Within r2SCAN+rVV10, a gain peak (mostly the symmetric Ge-H stretch of GeH3 bonded to Ge) in the infrared difference spectrum (after less before, reacting groups only, field normal to the surface, 20 cm-1 line width) of the step Ge2H6(g) → GeH3* + GeH3* (at two bonded surface atoms (bare Si and bare Ge)) on otherwise H-covered Si(110) (1.3 nm² cell) (remark: not checked against measurements; the product may have lower forms) is found to have an increase in infrared intensity per cell (equivalent single line of the same height) of 67 km/mol.
A gain peak (mostly the O-H stretch of weakly hydrogen-bonded OH bonded to Si; the 2nd highest in wavenumber of 3 such) in the infrared difference spectrum (after less before, reacting groups only, field normal to the surface, 20 cm-1 line width) of the step O-H* + HfCp2Cl2 → O-Hf(C5H5)2Cl* + HCl on α-cristobalite SiO2(101) with 4.9 single silanols per nm² (1.6 nm² cell) was studied in r2SCAN+rVV10 (remark: not checked against measurements; the product may have lower forms), where its increase in infrared intensity per cell (equivalent single line of the same height) equals 13 km/mol.